## InGaZnO₄ in the amorphous state, Zn atom (neighbours O at 1.92, 2.08 and 2.13 Å; H at 1.63 Å; nearest metal Ga at 3.14 Å; 1.63 Å from the defect) at interstitial H (charge -1; as H on metal; nearest metals Zn at 1.6 Å, Ga at 1.9 Å, Zn at 2.7 Å, Zn at 3.0 Å and Zn at 3.6 Å)
DFT-r2SCAN results
remark: such values missed their lab check; a learned potential made the glass; usually not the lowest form at this charge
quadrupole coupling C_Q of ⁶⁷Zn: -28.0 MHz
field-gradient asymmetry η: 0.37

## amorphous 2:1:3 indium-gallium-zinc oxide, Zn atom (bonded to 4 O at 2.01 to 2.02 Å), defect-free, quenched sample 1
LAK on r2SCAN geometries results
remark: such values missed their lab check; a learned potential made the glass
quadrupole coupling C_Q of ⁶⁷Zn: -16.0 MHz

## amorphous 5:1:3 indium-gallium-zinc oxide, Zn atom (bonded to 4 O; 2.82 Å from the defect) at interstitial H (charge -1; as H on metal; nearest metals In at 2.0 Å, In at 2.0 Å, Zn at 2.4 Å, Zn at 2.8 Å and In at 3.6 Å)
HSE06 on r2SCAN geometries results
remark: such values missed their lab check; a learned potential made the glass; usually not the lowest form at this charge
quadrupole coupling C_Q of ⁶⁷Zn: 20.7 MHz

## amorphous Ga-Zn oxide (Ga:Zn = 1:2), Zn atom (bonded to 4 O; 3.61 Å from the defect) at interstitial H (charge -1; as a hydroxyl; nearest metals Zn at 2.5 Å, Zn at 2.7 Å, Zn at 2.8 Å, Ga at 2.9 Å and Ga at 3.0 Å)
DFT-r2SCAN results
remark: such values missed their lab check; a learned potential made the glass; it may ionize in a larger cell; metals trap two of the electrons, and in HSE06 such forms are almost never as stable as charge +1
quadrupole coupling C_Q of ⁶⁷Zn: -17.6 MHz
field-gradient asymmetry η: 0.41

## amorphous 3:1:2 indium-gallium-zinc oxide, Zn atom (bonded to 5 O at 1.91 to 2.31 Å), defect-free, quenched sample 1
DFT-r2SCAN results
remark: such values missed their lab check; a learned potential made the glass; the sign means little, as η is near 1
quadrupole coupling C_Q of ⁶⁷Zn: -15.2 MHz
field-gradient asymmetry η: 1

## amorphous In-Ga-Zn oxide (In:Ga:Zn = 1:1:2), Zn atom (bonded to 3 O; to 4 O without the defect; 1.74 Å from the defect) at an O vacancy (charge 0; the missing O was bonded to 1 Ga and 3 Zn; nearest metals Ga at 1.4 Å, Zn at 1.7 Å, Zn at 2.0 Å, Zn at 2.2 Å and In at 2.9 Å)
HSE06 on r2SCAN geometries results
remark: such values missed their lab check; a learned potential made the glass
quadrupole coupling C_Q of ⁶⁷Zn: 6.3 MHz

## amorphous In-Zn-O with In:Zn = 1:1, Zn atom (neighbours O at 1.95, 1.99 and 2.05 Å; H at 1.64 Å; nearest metal In at 2.87 Å; 1.64 Å from the defect) at interstitial H (charge -1; as H on metal; nearest metals Zn at 1.6 Å, In at 2.1 Å, In at 2.3 Å, Zn at 2.6 Å and Zn at 3.1 Å)
HSE06 on r2SCAN geometries results
remark: such values missed their lab check; a learned potential made the glass; usually not the lowest form at this charge; includes a lasting rearrangement of the glass
quadrupole coupling C_Q of ⁶⁷Zn: 18.2 MHz
field-gradient asymmetry η: 0.76

## amorphous 1:3:6 indium-gallium-zinc oxide, Zn atom (bonded to 4 O; 2.57 Å from the defect) at interstitial H (charge -1; as a hydroxyl; nearest metals Zn at 2.4 Å, Zn at 2.4 Å, Zn at 2.6 Å, Zn at 2.7 Å and In at 2.7 Å)
LAK on r2SCAN geometries results
remark: such values missed their lab check; a learned potential made the glass; it may ionize in a larger cell; metals trap two of the electrons, and in HSE06 such forms are almost never as stable as charge +1
quadrupole coupling C_Q of ⁶⁷Zn: 25.7 MHz

## amorphous 1:2:1 indium-gallium-zinc oxide, Zn atom (neighbours O at 1.99, 2.01, 2.10 and 2.11 Å; H at 1.82 Å; nearest metal Zn at 2.92 Å; 1.82 Å from the defect) at interstitial H (charge -1; as H on metal; nearest metals Zn at 1.8 Å, In at 1.9 Å, Zn at 2.8 Å, Ga at 3.0 Å and Zn at 3.2 Å)
HSE06 on r2SCAN geometries results
remark: such values missed their lab check; a learned potential made the glass; usually not the lowest form at this charge; includes a lasting rearrangement of the glass
quadrupole coupling C_Q of ⁶⁷Zn: 13.0 MHz
field-gradient asymmetry η: 0.61

## amorphous In-Ga-Zn oxide (In:Ga:Zn = 2:1:1), Zn atom (bonded to 5 O; 3.52 Å from the defect) at an O vacancy holding one H (charge +1; as H on metal; the missing O was bonded to 3 In and 1 Zn; nearest metals Zn at 1.9 Å, In at 2.1 Å, In at 2.5 Å, In at 2.6 Å and Zn at 3.5 Å)
LAK on r2SCAN geometries results
remark: such values missed their lab check; a learned potential made the glass; the sign means little, as η is near 1
quadrupole coupling C_Q of ⁶⁷Zn: 8.1 MHz

## amorphous In-Zn oxide (In:Zn = 1:3), Zn atom (bonded to 4 O; 3.44 Å from the defect) at an O vacancy (charge +2; the missing O was bonded to 2 In and 2 Zn; nearest metals In at 2.1 Å, Zn at 2.6 Å, Zn at 2.6 Å, In at 2.7 Å and Zn at 3.2 Å)
DFT-r2SCAN results
remark: such values missed their lab check; a learned potential made the glass; includes a lasting rearrangement of the glass
quadrupole coupling C_Q of ⁶⁷Zn: -18.4 MHz
field-gradient asymmetry η: 0.86

## amorphous In-Ga-Zn oxide (In:Ga:Zn = 1:1:4), Zn atom (bonded to 4 O and 1 H; to 5 O without the defect; 1.78 Å from the defect) at interstitial H (charge -1; as H on metal; nearest metals Zn at 1.6 Å, Zn at 1.8 Å, In at 2.9 Å, Zn at 3.0 Å and In at 3.3 Å)
HSE06 on r2SCAN geometries results
remark: such values missed their lab check; a learned potential made the glass; usually not the lowest form at this charge; the sign means little, as η is near 1
quadrupole coupling C_Q of ⁶⁷Zn: -17.1 MHz

## amorphous Ga-Zn-O with Ga:Zn = 5:1, Zn atom (with a share of the trapped electrons; neighbours O at 2.03, 2.03 and 2.04 Å; nearest metal Ga at 2.40 Å; 2.83 Å from the defect) at interstitial H (charge -1; as a hydroxyl; nearest metals Ga at 2.4 Å, Ga at 2.6 Å, Ga at 2.6 Å, Ga at 2.8 Å and Zn at 2.8 Å)
HSE06 on r2SCAN geometries results
remark: such values missed their lab check; a learned potential made the glass; it may ionize in a larger cell; metals trap two of the electrons, and in HSE06 such forms are almost never as stable as charge +1; includes a lasting rearrangement of the glass
quadrupole coupling C_Q of ⁶⁷Zn: 17.3 MHz
field-gradient asymmetry η: 0.70

## amorphous 1:3:2 indium-gallium-zinc oxide, Zn atom (bonded to 4 O; 3.66 Å from the defect) at an O vacancy (charge 0; the missing O was bonded to 2 In, 1 Ga and 1 Zn; nearest metals In at 1.8 Å, In at 1.9 Å, Ga at 2.2 Å, Zn at 2.5 Å and Ga at 3.6 Å)
DFT-r2SCAN results
remark: such values missed their lab check; a learned potential made the glass
quadrupole coupling C_Q of ⁶⁷Zn: 22.5 MHz
field-gradient asymmetry η: 0.71

## amorphous 5:1:6 indium-gallium-zinc oxide, Zn atom (bonded to 4 O; to 5 O without the defect; 3.45 Å from the defect) at an O vacancy holding one H (charge -1; as H on metal; the missing O was bonded to 2 In and 2 Zn; nearest metals In at 1.6 Å, In at 1.9 Å, In at 2.5 Å, Zn at 2.5 Å and Zn at 2.8 Å)
HSE06 on r2SCAN geometries results
remark: such values missed their lab check; a learned potential made the glass; it may ionize in a larger cell; metals trap two of the electrons, and in HSE06 such forms are almost never as stable as charge +1; includes a lasting rearrangement of the glass
quadrupole coupling C_Q of ⁶⁷Zn: 17.4 MHz